| crystal | system | functional | remark | E_seg relative to the same defect in bulk WSi₂ (negative = bound) [eV] |
|---|---|---|---|---|
| diffusion of the pair of substitutional B and a vacancy on Si sites along the coincidence interface of tetragonal WSi2(110) with Ti-terminated TiN(111) | matched at 4:9 surface cells, rotated by 0.2°, TiN strained by 1.2% and 0.4% | r2SCAN meta-GGA | this method missed its lab check; an idealized interface | -1.39 |
| diffusion of the pair of substitutional P and a vacancy on Si sites along the (103)[010] symmetric tilt grain boundary in C11b WSi2 | - | DFT (PBEsol) | not checked against measurements | -1.13 |